Q: What does r²SCAN give for VMoNi2 (space group No. 123)?
A: The bulk modulus K is 241 GPa.

Task: estimate the r²SCAN result for LaSn5 (space group No. 71).
Answer: PDOS(E_F) of lanthanum 5d orbitals per eV per atom of La 0.52, PDOS(E_F) of lanthanum 4f orbitals per eV per atom of La 0.18, PDOS(E_F) of tin 5s orbitals per eV per atom of Sn 0.062 and PDOS(E_F) of tin 5p orbitals per eV per atom of Sn 0.36

Q: What does r²SCAN+U give for AgMn(SO4)2 (space group No. 12)?
A: The V_zz at the Ag nucleus is -4.94 ×10²¹ V/m², the asymmetry parameter of the electric field gradient at Ag is 0.49, the V_zz at the Mn nucleus is 5.61 ×10²¹ V/m², the asymmetry parameter of the electric field gradient at Mn is 0.05, the Mn quadrupolar coupling constant C_Q (absolute value) is 44.7 MHz and the highest Mn NQR frequency is 13.4 MHz.

Q: What does r²SCAN+U give for SrTi4O8 (space group No. 12)?
A: The C44 is 26.9 GPa, the C55 is 22.5 GPa, the C66 is 101 GPa, the C15 is 2.5 GPa, the C25 is -5.8 GPa and the C35 is 2.1 GPa.

Task: estimate the r²SCAN+rVV10 result for Na3PaI2Cl6 (space group No. 12).
Answer: DOS effective mass m_d* of the conduction band 25 mₑ, effective density of states at the conduction band edge at 300 K 3.2e+21 cm⁻³, energy of the next conduction band above the lowest one 0.25 eV, hole effective mass m_p* 15 mₑ, hole density-of-states effective mass 10 mₑ and effective density of states in the valence band at 300 K 8.2e+20 cm⁻³

Task: estimate the r²SCAN result for La2ScGa (space group No. 11).
Answer: volume-specific absorption cross-section σ_abs/V of a small sphere in H₂O (400–700 nm) 15 μm²/μm³ and volume-specific absorption cross-section σ_abs/V of a small sphere in H₂O (700–1350 nm) 4.2 μm²/μm³

Task: estimate the r²SCAN result for CuInHfSeS2 (space group No. 63) (remark: elastically unstable).
Answer: C11 115 GPa, C12 20.2 GPa, C13 15.6 GPa, C22 47.1 GPa, C23 17.9 GPa and C33 128 GPa

Task: estimate the HSE result for Hf4Te5S (space group C2/m).
Answer: theoretical bandgap energy 0.00 eV

Task: estimate the r²SCAN result for ScMgZn4 (space group F-43m).
Answer: shear modulus G 47.5 GPa, Young's modulus E 120 GPa, Poisson's ratio 0.26, crystallographic density D_x 5.61 g/cm³, modulus of hydrostatic compression 83.0 GPa and universal anisotropic index 0.68

Task: estimate the r²SCAN result for La2Ir4InGa3 (space group P-4m2).
Answer: In quadrupolar coupling constant C_Q (absolute value) 59.9 MHz and highest In NQR frequency 9.99 MHz

Q: What does r²SCAN give for Fe5Cu (space group No. 65)?
A: The spectral reflectance R(λ) at 450 nm is 50 %, the spectral reflectance R(λ) at 550 nm is 54 %, the spectral reflectance R(λ) at 633 nm is 56 % and the spectral reflectance R(λ) at 650 nm is 57 %.

Q: What does r²SCAN+rVV10 give for RbNa3S2 (space group C2/m)?
A: The electron effective mass along [010] is 0.33 mₑ, the m_e* (14° from [10−1]) is 0.36 mₑ and the m_e* (13° from [101]) is 0.40 mₑ.

Task: estimate the r²SCAN result for ordered Cd0.5Zn0.5O (space group No. 7).
Answer: Cd 4d PDOS per atom integrated over occupied states 9.9, Cd 4d-band center vs. VBM (occupied states) -6.95 eV, Zn 3d PDOS per atom integrated over occupied states 9.9, Zn 3d-band center vs. VBM (occupied states) -4.82 eV, O 2p PDOS per atom integrated over occupied states 5.3 and O 2p-band center vs. VBM (occupied states) -2.53 eV

Q: What does r²SCAN give for Bi2Cu5B4O14 (space group P-1)?
A: The bulk modulus divided by modulus of rigidity is 1.97, the longitudinal sound velocity is 4.40 km s⁻¹, the sound velocity v_T (shear mode) is 2.42 km s⁻¹, the Debye velocity is 2.70 km s⁻¹, the Debye characteristic temperature is 352 K and the minimum lattice thermal conductivity κ_min is 0.99 W/m·K.

Task: estimate the r²SCAN+rVV10 result for RbAuS3 (space group No. 15).
Answer: electron band mass 0.77 mₑ

Task: estimate the r²SCAN result for BaNiCuGe2 (space group I-4m2).
Answer: interband ε_2 at 0.5 eV 12, interband ε_2 at 0.75 eV 16, interband ε_2 at 1 eV 20, interband ε_2 at 1.25 eV 26, interband ε_2 at 1.5 eV 23 and interband ε_2 at 2 eV 10